Computed values

Formula, Symmetry, Theory, Remark, Result
tetragonal Pb₃GeTe₁₂, #139, PET-MAD-S 1.6 (machine-learned potential), -, shear modulus (VRH average) 10.69 GPa; E_Hill 29.56 GPa; maximum zone-centre vibrational frequency of the computational cell 119.3 1/cm; Voigt-Reuss-Hill Poisson ratio ν_VRH 0.383
hexagonal GaAuCr₄C₂, #187, MACE-MPA-0 (machine-learned potential), -, shear modulus (VRH average) 71.87 GPa; E_Hill 190.0 GPa; C11 278.7 GPa; C12 113.9 GPa; C13 127.5 GPa; C33 306.0 GPa
orthorhombic SnGa₄Sb₂Te, #42, DFT-r2SCAN, -, shear modulus (VRH average) 29.25 GPa; E_Hill 72.79 GPa; Voigt-Reuss-Hill Poisson ratio ν_VRH 0.244; longitudinal wave velocity of the polycrystalline aggregate 3.992 km s⁻¹; transverse elastic wave velocity in the polycrystal 2.322 km s⁻¹; ΘD (elastic) 248.5 K
tetragonal Al₂Co₃W, #123, EAM (force field), doubtful: it relaxed to a cell whose proportions differ from the given one's by over 8%, shear modulus (VRH average) 39.24 GPa; E_Hill 106.3 GPa; C11 199.1 GPa; C12 80.14 GPa; C13 116.3 GPa; C33 116.6 GPa